DFT-r2SCAN predicts that Ba4CrCoAs4 (space group P-1) has a density of 5.25 g/cm³, a cohesive energy of 3.76 eV/atom and a states at Fermi level of 0.274 per eV per atom.
r2SCAN+rVV10 predicts that CsPt2IrSe6 (space group P-31m) has a density of 6.55 g/cm³, an energy above competing phases of -4 meV/atom and a cohesive energy of 4.29 eV/atom.
DFT-PBE predicts that Cs2KVF6 (space group I4/mmm) has a density of 4.01 g/cm³, an energy above competing phases of -29 meV/atom and a cohesive energy of 4.36 eV/atom. Experiment gives Cs2KVF6 (elpasolite, Fm-3m) a density of 4.2 g/cm³ (powder).
DFT-r2SCAN predicts that La<sub>3</sub>HfBi<sub>5</sub> (space group P6<sub>3</sub>/mcm) has a density of 9.85 g/cm³, an energy above competing phases of -36 meV/atom, a cohesive energy of 4.25 eV/atom and a states at Fermi level of 0.326 per eV per atom.
DFT-r2SCAN gives Mn<sub>2</sub>RuPd<sub>9</sub> (space group Cmmm) a density of 10.87 g/cm³, an energy above competing phases of 57 meV/atom, a cohesive energy of 4.34 eV/atom and a states at Fermi level of 0.65 per eV per atom.
DFT (LDA) gives Pt<sub>6</sub>Ga<sub>2</sub>Al<sub>7</sub> (space group R-3) a density of 10.64 g/cm³ and a states at Fermi level of 0.17 per eV per atom.
r2SCAN+U predicts that CaLaCrO<sub>4</sub> (space group Cmc2<sub>1</sub>) has a density of 5.48 g/cm³ and an energy above competing phases of 45 meV/atom.
DFT-PBE gives KMnBr<sub>2</sub>Cl<sub>2</sub> (space group R-3) a density of 2.91 g/cm³, an energy above competing phases of 16 meV/atom and a cohesive energy of 2.93 eV/atom.
r2SCAN+U gives Li<sub>9</sub>Fe<sub>5</sub>O<sub>14</sub> (space group C2/m) a density of 3.88 g/cm³ and an energy above competing phases of 17 meV/atom.
DFT-PBE predicts that K<sub>3</sub>OI (space group P6<sub>3</sub>/mmc) has a density of 2.46 g/cm³ and a cohesive energy of 2.63 eV/atom.
r2SCAN+U+rVV10 gives VOCl<sub>2</sub> (space group C2/c) a density of 3.07 g/cm³ and an energy above competing phases of -47 meV/atom. Experimentally, VOCl2 (Immm) has a density of 2.88 g/cm³ (293 K, pycnometry).
r2SCAN+D4 predicts that Ge2SeS (space group Pm) has a density of 4.60 g/cm³ and an energy above competing phases of 43 meV/atom.
r2SCAN+rVV10 predicts that (NH<sub>4</sub>)<sub>2</sub>ReI<sub>6</sub> (space group Fm-3m) has a density of 4.66 g/cm³, an energy above competing phases of 10 meV/atom and a cohesive energy of 3.01 eV/atom.
DFT-r2SCAN gives Fe2ZrSb (space group Fm-3m) a density of 8.69 g/cm³, an energy above competing phases of 299 meV/atom, a cohesive energy of 4.50 eV/atom and a states at Fermi level of 0.32 per eV per atom.
DFT-r2SCAN gives Fe<sub>3</sub>GaGe<sub>2</sub> (space group P6/mmm) a density of 7.26 g/cm³, an energy above competing phases of 1 meV/atom, a cohesive energy of 4.18 eV/atom and a states at Fermi level of 0.31 per eV per atom.
DFT-r2SCAN gives Ca<sub>2</sub>Ag<sub>9</sub>Al<sub>8</sub> (space group R-3m) a density of 6.04 g/cm³, a cohesive energy of 3.26 eV/atom and a states at Fermi level of 0.36 per eV per atom.
DFT-PBE gives Na<sub>2</sub>SiO<sub>3</sub> (space group Cmc2<sub>1</sub>) a density of 2.54 g/cm³ and a cohesive energy of 5.02 eV/atom. Measurements on it find a density of 2.61 g/cm³ (orthorhombic, 293 K).
DFT-r2SCAN predicts that Gd<sub>6</sub>Cu<sub>2</sub>Al (space group Immm) has a density of 7.63 g/cm³, an energy above competing phases of 34 meV/atom, a cohesive energy of 4.11 eV/atom and a states at Fermi level of 0.86 per eV per atom.
DFT-r2SCAN predicts that Be<sub>2</sub>B<sub>2</sub>O<sub>5</sub> (space group P2<sub>1</sub>) has a density of 3.11 g/cm³ and a cohesive energy of 6.53 eV/atom.
r2SCAN+U gives MnSe<sub>2</sub>O<sub>5</sub> (space group Fdd2) a density of 3.82 g/cm³ and an energy above competing phases of 98 meV/atom. Experimentally, MnSe2O5 (ZnSe2O5 type, Pbcn) has a density of 4.2 g/cm³ (single crystal).
r2SCAN+rVV10 gives SnI<sub>3</sub> (space group R3) a density of 5.12 g/cm³ and a cohesive energy of 2.37 eV/atom.
r2SCAN+D4 gives HS2O4Cl3 (space group P1) a density of 2.16 g/cm³.
DFT-r2SCAN gives Ti<sub>2</sub>P (space group P-62m) a density of 4.77 g/cm³, an energy above competing phases of 13 meV/atom, a cohesive energy of 5.40 eV/atom and a states at Fermi level of 0.90 per eV per atom. Experimentally, Ti2P (phase not stated) has a density of 4.67 g/cm³ (X-ray).
DFT-PBE predicts that UO2Cl2 (space group Pnma) has a density of 4.99 g/cm³, an energy above competing phases of -42 meV/atom and a cohesive energy of 5.48 eV/atom. In the lab, it shows a density of 5.43 g/cm³.
DFT-r2SCAN gives KSrTiNbO<sub>6</sub> (space group R3m) a density of 4.84 g/cm³, an energy above competing phases of 16 meV/atom and a cohesive energy of 6.18 eV/atom.
DFT-r2SCAN predicts that Lu<sub>3</sub>Ni<sub>2</sub>AgAl<sub>3</sub> (space group P-62m) (no spin) has a density of 8.48 g/cm³, a cohesive energy of 4.50 eV/atom and a states at Fermi level of 0.661 per eV per atom.
r2SCAN+rVV10 predicts that KInTe<sub>2</sub> (space group I4/mcm) has a density of 5.01 g/cm³, an energy above competing phases of -98 meV/atom and a cohesive energy of 3.03 eV/atom.
DFT-PBE gives Na<sub>4</sub>EuSi<sub>2</sub>Te<sub>6</sub> (space group C2/m) a density of 4.26 g/cm³, an energy above competing phases of 19 meV/atom and a cohesive energy of 3.06 eV/atom. As measured, Na4EuSi2Te6 (phase not stated) has a density of 4.355 g/cm³ (X-ray density).
DFT-HSE06 gives LaPtP (space group P6<sub>3</sub>/mmc) a density of 9.64 g/cm³ and an energy above competing phases of -103 meV/atom.
r2SCAN+rVV10 gives BaCr<sub>2</sub>O<sub>3</sub>I (space group P2<sub>1</sub>/m) a density of 5.71 g/cm³, an energy above competing phases of 165 meV/atom, a cohesive energy of 5.03 eV/atom and a states at Fermi level of 0.10 per eV per atom.
r2SCAN+rVV10 gives Li<sub>2</sub>MgSnSe<sub>4</sub> (space group P2/m) a density of 4.80 g/cm³, an energy above competing phases of 58 meV/atom and a cohesive energy of 3.45 eV/atom. Measurements on Li2MgSnSe4 (orthorhombic) find a density of 3.867 g/cm³ (calculated from X-ray cell).
DFT-r2SCAN predicts that pyroxene NaMnGe<sub>2</sub>O<sub>6</sub> has a density of 4.57 g/cm³, an energy above competing phases of 4 meV/atom and a cohesive energy of 4.85 eV/atom.